DFT results

crystal, system, functional, remark, result
dissociative ionization of gas-phase WO2I by electron impact to give WOI⁺ + O + 2e⁻, -, PBE0-D3(BJ)//ωB97X-D3(BJ), not checked against measurements, thermodynamic threshold (T = 0 K) 15.10 eV
hydroxyl-terminated α-Al2O3(0001) (15.3 μ-OH/nm²), "band of the Al-O stretch of OH bonded to two Al (mixed with the motion of the slab's own bonds; one mode per cell) at the reacting site after the step O-H* + SiMe3Cl → O-SiMe3* + HCl, 1.4 nm² surface cell", r²SCAN+rVV10, "not checked against measurements; the product may have lower forms; less sure, as it couples to atoms that were held", IR intensity per cell with the field normal to the surface 3.2 km/mol
hydrogen transfer to the surface (Si3H8* → SiH3SiHSiH3* + H*) on tetragonal MoSi2(112) with Si termination and an initial Si adatom density of 16.9 nm⁻², supercell area of 1.24 nm², rev-vdW-DF2, this method missed its lab check on clean surfaces' barriers; the surface itself rearranges; the layer rearranges into a lower form than its reference; the layer has a lower arrangement that the search missed; counts from the reactant's rearranged layer, "forward activation barrier from the adsorbed reactant 0.37 eV; reverse barrier height, Eb,rev, from products at infinite separation on the surface 1.75 eV"
amorphous HfO2 with 6.7 OH/nm², "HfCl4 adsorbed on a full inhibitor layer of 2,2,6,6-tetramethyl-3,5-heptanedione (enol) (bound by Hthd + OH* → C11H19O2* + H2O; 1.7 per nm²), less one molecule per cell,, surface cell area 1.19 nm²", transition-state theory on optB88-vdW//r²SCAN+rVV10, not checked against measurements; one patch of a glass that a learned potential made; with estimated vibrations, Arrhenius activation energy of molecular desorption at 250 °C 2.48 eV; base-10 logarithm of the rate constant for desorption of the intact molecule in s⁻¹ at 150 °C -11.3; base-10 logarithm of the rate constant for desorption of the intact molecule in s⁻¹ at 250 °C -5.7; base-10 logarithm of the rate constant for desorption of the intact molecule in s⁻¹ at 350 °C -1.8